tetragonal As2Ga3P in I-4m2 was studied in LDA, where its lattice constant a equals 3.920 angstrom, its length of lattice vector c equals 16.58 angstrom, its calculated density equals 5.084 g cm⁻³ and its mean nearest-neighbor separation equals 2.389 angstrom.